When Pd3InSn (Cmcm) is calculated with r2SCAN meta-GGA, the density is 10.70 g/cm³, the energy above competing phases is 62 meV/atom, the cohesive energy is 4.08 eV/atom and the states at Fermi level is 0.36 per eV per atom.

We ran r2SCAN meta-GGA on Zn2GeSiN4 (P2_1) and found that its volume is 10.8 Å³/atom.

When LuPdGa (Pnma) is calculated with r2SCAN meta-GGA, the shear modulus is 32 GPa and the Young's modulus is 87 GPa.

We ran r2SCAN+rVV10 on a (021)-oriented C8N2F4 surface (P2_12_12_1) and found that its surface energy is 0.14 J/m2.

When CuSn2As3 (Cc) is calculated with r2SCAN+rVV10, the volume is 25.2 Å³/atom.

We ran r2SCAN meta-GGA on a (112)-oriented NdCd6 surface (P4/mmm) and found that its surface energy is 0.75 J/m2.

We ran phonons alone in r2SCAN, at 300 K on LaAu2Al3 (C2/m) and found that its mean free path of electrons at 300 K in r2SCAN is 8.0 nm.

We ran HSE06 hybrid DFT on MgZn2Te3 (Cc) and found that its calculated least direct gap is 2.52 eV.

When PuNi3-type YNi3 is calculated with r2SCAN meta-GGA, the width of the hyperbolic range of photon energy is 0.00 eV, the chroma C* is 3, the lightness L* is 82.6, the redness a* is 0.00, the yellowness b* is 3 and the least plasma energy over polarisations is 2.57 eV.

When HfNb3C4 (R-3m) is calculated with r2SCAN meta-GGA, the net magnetic moment is 0.00 μB/atom.

When galaxite (MnAl2O4) is calculated with r2SCAN meta-GGA (remark: without scattering by spins), the lattice thermal conductivity along a at 300 K by the Boltzmann equation in r2SCAN is 17.30 W/(m K), the lattice thermal conductivity along b at 300 K by the Boltzmann equation in r2SCAN is 17.30 W/(m K), the lattice thermal conductivity along c at 300 K by the Boltzmann equation in r2SCAN is 17.30 W/(m K), the mean lattice thermal conductivity with one isotope of each element at 300 K by the Boltzmann equation in r2SCAN is 17.32 W/(m K) and the lattice thermal conductivity in r2SCAN at 300 K in the best direction is 17.30 W/(m K).

When K2PdSe2 (Immm) is calculated with r2SCAN+rVV10, the formation energy is -1.05 eV/atom.